Simulation summary

formula; space group; case; theory; remark; substitution energy [eV]
CuCd3Th8; No. 89; Au at the Cd position (AuCd) (site 3 of 3), 1 in 6; PET-OMat-S (machine-learned potential); -; -1.16
Mo2S2SeTe; No. 156; Al at the Mo position (AlMo) (site 4 of 4), 1 in 12; DFT (LDA); -; 2.50
zinc-blende gallium phosphide; -; Sn at the P position (SnP), 1 in 16; DFT (PBEsol); -; 2.10
NbMoSSe3; P3m1; P substituting for S, 1 in 4; DFT (r2SCAN); doubtful: it includes the strain energy of another functional's geometry; 1.83
AlIn4P3Sb2; No. 8; Te at the Sb position (TeSb) (next to 3 Al and 1 In), 1 in 6; DFT (PBEsol); -; 0.16
cinnabar-type cadmium telluride; -; Sb at the Te position (SbTe), 1 in 12; DFT (LDA); doubtful: it includes the strain energy of another functional's geometry; 1.14
MgGa2O4; I41/amd; Ge substituting for Ga, 1 in 8; DFT (PBE); -; 2.34
ZnSiSb2; No. 160; Ga at the Zn position (GaZn), 1 in 7; PET-OMat-S (machine-learned potential); doubtful: it includes the strain energy of another functional's geometry; -0.15